Simulation summary

compound; system; method; remark; closest bonding distance of adsorbate Zn to surface C [Å]; largest change in zinc-carbon bond length on adsorption [Å]; maximum adsorption-induced C–C bond length change [Å]
ZnEt2 adsorbed on bare diamond(100), with symmetric dimers (2×1); not dissociated, surface concentration 0.99E14 cm-2; r2SCAN+rVV10; "a lower magnetic state wasn't used; at best metastable, as a reacted form is lower in r2SCAN+rVV10"; 2.01; 0.068; -0.020